Computed values

formula & space group & system & functional & remark & result \\
\hline
ordered Hf₀.₅Zr₀.₅O₂ & #7 & point defect Ti_Hf, polar orthorhombic phase, Hf and Zr in alternate (001) planes, charge -2, spin 1, about C1 symmetry, nucleus: O with 2 Zr at 2.11 to 2.18 Å, 1 Hf at 2.18 Å and 1 Ti at 2.19 Å, 2.19 Å from the atom with the most spin & DFT-HSE06 & - & principal ¹⁷O hyperfine value (smallest in size) 1.36 MHz; principal ¹⁷O hyperfine value (middle in size) 2.00 MHz; principal ¹⁷O hyperfine value (largest in size) 3.21 MHz; core-polarization part of the isotropic ¹⁷O hyperfine coupling 0.21 MHz \\
H_i defect in amorphous Ga-Zn oxide, cation ratio Ga:Zn = 1:1 & - & averaged across sites & DD-PBE0 + transition-state theory with r2SCAN prefactors & a learned potential made the glass; not checked against measurements; in r2SCAN it would probably ionise first at some sites & log10 of the lowest-barrier hop's rate per second (charge -1, H moves among the metals, at 100 °C) 2.3; log10 of the lowest-barrier hop's rate per second (charge -1, H moves among the metals, at 250 °C) 5.4; log10 of the lowest-barrier hop's rate per second (charge -1, H moves among the metals, at 400 °C) 7.1 \\
bixbyite In₂O₃ & #206 & (Zr_In–N_O) defect complex, charge 0, on the In site with 6 O at 2.13 to 2.23 Å, atom: N with 1 Zr at 2.07 Å and 3 In at 2.13 to 2.21 Å, part of the defect & DFT-r2SCAN & - & Bader charge of N (ground state) -1.58 e \\
NO(ads) on RhAl(110) with Al/Rh termination & - & - & rev-vdW-DF2 & - & shortest bond from adsorbate N to surface Rh 2.03 Å; N-O bond length within the adsorbate 1.19 Å \\
first transition state in the aqueous cleavage of the Si-C bond of SiF-CH2 at a corner of the cage Si4(CH2)6, whose other corners bear H (a cluster model of SiC) by HF & - & 3 further explicit waters, etchant at 1 mol/L, associative path; at this point: Si-F forms and 2 H transfers & ωB97M-V/SMD//B3LYP-D4 & a structure keeps a stray imaginary mode & Si-C Wiberg bond order (bond to the leaving group) 0.68; intrinsic atomic orbital charge on the central Si 1.63 e; intrinsic atomic orbital charge on the leaving C -1.10 e; Si-F Wiberg bond order (forming bond) 0.42 \\
AlN(101̄0) with all Al on-top sites singly occupied by NH₂ and all N on-top sites by H & - & band of the C-H stretch of CH2 bonded to C and N (the 2nd highest in wavenumber of 3 such; one mode per cell) at the reacting site after the step N-H* + Hf(NEtMe)4 → N-Hf(NEtMe)3* + HNEtMe, in-plane cell area of 0.9 nm² & r2SCAN+rVV10 & noisy force constants; the product may have lower forms & Cartesian force constant between the bond's two atoms (along the bond) 27.3 eV/Å² \\
free-standing (001) slab of tetragonal (P42/nmc) ZrO₂ with 6 cation layers & - & reference cell for hkl: 3.6 × 3.6 × 5.2 Å, adsorbate loading per face: 3 H₂O per 26 Å² & LDA on r2SCAN+rVV10 geometries & not checked against measurements; the film left that phase as it relaxed, and what it became depends on the search; some molecules are loosely bound and turn easily; sensitive to the arrangement of H & magnitude of the difference between its faces' vacuum levels 0.21 eV \\
five-coordinate site of GaF₃(011̄2) & - & ligand transfer F* + SiHCl(CH3)2 → Cl* + SiHF(CH3)2, which hands Cl to a top Ga atom (originally bonded to 5 F), surface area of 2.01 nm² per cell & r2SCAN+rVV10 & the ligand ends on another atom & zero-point correction to the reaction energy (from the separated reactants to the separated products) 0.00 eV \\
gas-phase reaction MoO2(OH)2 → MoO2(OH) + OH & - & - & a collision-limit estimate on PBE0-D3(BJ) & not checked against measurements & log10 of an upper bound on the high-pressure rate constant in s⁻¹ (200 °C) -30.3; log10 of an upper bound on the high-pressure rate constant in s⁻¹ (300 °C) -21.8; log10 of an upper bound on the high-pressure rate constant in s⁻¹ (400 °C) -15.8 \\
wurtzite GaN co-doped with Be (8.33% of cation sites) and Ti (8.33% of cation sites) & - & zero pressure, one Ga₄₀Be₄Ti₄N₄₈ SQS & DFT-PBEsol & not checked against measurements & electromechanical coupling kt² 1.4 % \\
cubic BAs & #216 & point defect Liᵢ, 1E20 defects/cc, defect charge +1, free-carrier scattering off & r2SCAN + T-matrix and Boltzmann transport & this method missed its lab check on dopants that give free carriers & lattice thermal conductivity at 300 K (free paths limited by boundaries to 20 nm) 21.6 W/(m K); lattice thermal conductivity at 300 K (free paths limited by boundaries to 100 nm) 72.2 W/(m K); lattice thermal conductivity at 300 K (free paths limited by boundaries to 1000 nm) 198 W/(m K) \\
bare Cu(111) & - & F atom (in FN; bonded to N) of reacted NF3 (split into FN (on Cu) and 2 × F (on Cu)), coverage 1.14 per nm² & r2SCAN+rVV10 & other products may be lower & bond length F-N 1.41 Å; height above the adsorbate-free surface's top heavy atom 2.6 Å \\
bare Ru(0001) & - & reaction SiMe2(nBu)(NMe2) → C8H20NSi* + H* (by C-H scission; SiMe2(nBu)(NMe2) = butyl(dimethylamino)dimethylsilane), 1.01 nm² cell & RPBE//r2SCAN+rVV10 & not checked against measurements & reaction energy (from the separated reactants to the adsorbed products, with the surface annealed) 0.48 eV \\
gas-phase reaction CH3CH(CH3)NHCCH → CH3CHCH2 + CHCNH2 & - & - & CCSD(T)//PBE0-D3(BJ) & the same calculation in ωB97M-V missed its lab check on main-group barriers & activation enthalpy at 298 K (one step) 290.1 kJ/mol \\
amorphous InGaO_x (In/Ga = 3/1) & - & H atom (of a hydroxyl; nearest O at 0.973 and 2.29 Å; its O has In at 2.21 Å (which has 6 O), In at 2.25 Å (6 O), In at 2.41 Å (7 O)) at interstitial H (charge +1; as a hydroxyl; nearest metals In at 2.7 Å, In at 2.8 Å, In at 2.8 Å, Ga at 3.0 Å and In at 3.2 Å) & HSE06 on r2SCAN geometries & such values missed their lab check, which had only other elements; a learned potential made the glass; includes a lasting rearrangement of the glass & quadrupole coupling C_Q of ²H 0.279 MHz; field-gradient asymmetry η 0.02 \\
diffusion of the Co self-interstitial along the Σ3 (112)[1-10] symmetric tilt grain boundary in fluorite CoSi2 & - & - & DFT-r2SCAN & not checked against measurements; a path might leave an antisite behind & migration barrier (along [11-1]) 3.14 eV \\